We ran an NMR calculation (GIPAW in PBEsol) on monoclinic AgCdInS3 in Cm (element: Cd) and found that its largest span of ¹¹³Cd's shielding is 189 ppm.